DFT results

* Cs2RbRhO6 (Fm-3m), +2% biaxial strain in the (001) plane, other dimensions held: r²SCAN-L (remark: doubtful: the average over energy may be far from the value at the Fermi level itself, and can even change the other way) density of states within about 0.2 eV of the Fermi energy 1.547 states/eV per atom
* CsCl-type CoSi, -1.5% biaxial strain in the (001) plane: DFT (PBEsol) density of states within about 0.2 eV of the Fermi energy 0.706 states/eV per atom, average Fermi velocity 3.037 10⁵ m/s, spin polarization near EF -40.30 %, largest local spin magnetic moment μ_spin 0.476 Bohr magnetons, direction-averaged in-plane stress σip (positive for tension) 1.170 GPa
* NbRu4Mo5 (P4/mmm): vdW-DF2 density of states within about 0.2 eV of the Fermi energy 1.259 states/eV per atom
* Ta₃Zr₃VBi₂ (P6̄2m, No. 189): HSE12 density of states within about 0.2 eV of the Fermi energy 0.506 states/eV per atom
* Al₄As₃N (Pm3̄m, No. 221): DFT (PBEsol) density of states within about 0.2 eV of the Fermi energy 0.413 states/eV per atom
* ZnTiH6 (R-3m): MS-B86bl density of states within about 0.2 eV of the Fermi energy 0.286 states/eV per atom
* CoPt₆Sn (P4/mmm, No. 123), -1% biaxial strain in the (001) plane: r2SCAN meta-GGA density of states within about 0.2 eV of the Fermi energy 0.687 states/eV per atom, spin polarization near EF -8.31 %, largest local spin magnetic moment μ_spin 2.438 Bohr magnetons, total energy per atom referenced to zero strain 2.585 meV per atom, direction-averaged in-plane stress σip (positive for tension) -2.801 GPa
* LaZrO₂ (R3̄m, No. 166): OFR2 density of states within about 0.2 eV of the Fermi energy 0.502 states/eV per atom, average Fermi velocity 5.394 10⁵ m/s
* Ba2SrScO6 (Fm-3m): OFR2 density of states within about 0.2 eV of the Fermi energy 1.581 states/eV per atom
* V2Au (C2/m), +1% biaxial strain in the (100) plane, other dimensions held: r2SCAN meta-GGA density of states within about 0.2 eV of the Fermi energy 0.951 states/eV per atom, total energy per atom referenced to zero strain 3.553 meV per atom, direction-averaged in-plane stress σip (positive for tension) 3.800 GPa
* Ni₃Au₂AgPb₂ (Amm2, No. 38): DFT (PBEsol) density of states within about 0.2 eV of the Fermi energy 0.725 states/eV per atom
* InAu₂SnBi (C2/m, No. 12): r2SCAN meta-GGA density of states within about 0.2 eV of the Fermi energy 0.383 states/eV per atom
* AuAg₂InSn₄ (P3̄m1, No. 164): SOGGA density of states within about 0.2 eV of the Fermi energy 0.467 states/eV per atom
* SrMoF₆ (Fm3̄m, No. 225): WC density of states within about 0.2 eV of the Fermi energy 0.983 states/eV per atom, spin polarization near EF 100 %, polycrystalline shear modulus in the Voigt-Reuss-Hill approximation 17.85 GPa, modulus of elasticity (Hill average) 48.36 GPa, C11 147.1 GPa, C12 9.50 GPa
* Ag₃In (I4/mmm, No. 139), +0.8% uniaxial strain along [001]: r2SCAN meta-GGA density of states within about 0.2 eV of the Fermi energy 0.284 states/eV per atom, average Fermi velocity 13.12 10⁵ m/s, total energy per atom referenced to zero strain 0.168 meV per atom, σ (uniaxial, tension positive) 0.229 GPa
* FeCo₃Zn₄ (P4/mmm, No. 123), +3% biaxial strain in the (001) plane: DFT (PBEsol) density of states within about 0.2 eV of the Fermi energy 1.369 states/eV per atom, spin polarization near EF -77.93 %, largest local spin magnetic moment μ_spin 2.375 Bohr magnetons, total energy per atom referenced to zero strain 4.954 meV per atom, direction-averaged in-plane stress σip (positive for tension) 1.690 GPa
* FePd₈ (I4/mmm, No. 139), on the lattice of FeAu8: OFR2 density of states within about 0.2 eV of the Fermi energy 1.091 states/eV per atom, spin polarization near EF -36.85 %, largest local spin magnetic moment μ_spin 3.483 Bohr magnetons
* LaFeCuAl₅ (Imm2, No. 44), +2.25% shear strain between [001] and [010]: r2SCAN meta-GGA density of states within about 0.2 eV of the Fermi energy 0.474 states/eV per atom, total energy per atom referenced to zero strain 1.496 meV per atom, τ_shear 1.224 GPa
* NbAu₆Ag (C2/m, No. 12), -2.4% uniaxial strain along [001]: DFT (PBEsol) density of states within about 0.2 eV of the Fermi energy 0.457 states/eV per atom, total energy per atom referenced to zero strain 2.133 meV per atom, σ (uniaxial, tension positive) -1.669 GPa
* Ce2O2Te (I4/mmm): PBEsol+SOC density of states within about 0.2 eV of the Fermi energy 2.259 states/eV per atom, largest local spin magnetic moment μ_spin 0.861 Bohr magnetons, maximum absolute local orbital moment 0.793 Bohr magnetons
* AgIn5 (P4/mmm): WC density of states within about 0.2 eV of the Fermi energy 0.417 states/eV per atom
* TiV₂W (Immm, No. 71): SG4 density of states within about 0.2 eV of the Fermi energy 1.357 states/eV per atom, average Fermi velocity 3.170 10⁵ m/s
* VCrMnGe (F4̄3m, No. 216), -3.6% uniaxial strain along [110], other dimensions held: r2SCAN meta-GGA (remark: doubtful) density of states within about 0.2 eV of the Fermi energy 0.535 states/eV per atom, average Fermi velocity 2.468 10⁵ m/s, spin polarization near EF -99.28 %, largest local spin magnetic moment μ_spin 1.778 Bohr magnetons, total energy per atom referenced to zero strain 18.53 meV per atom, σ (uniaxial, tension positive) -13.66 GPa
* YbNiIn₂ (Cmcm, No. 63): r²SCAN+SOC density of states within about 0.2 eV of the Fermi energy 3.474 states/eV per atom